Computed values

formula	symmetry	method	ε∞ (r2SCAN)
Cs2Ge2Br3Cl3	P3m1	r2SCAN meta-GGA	3.30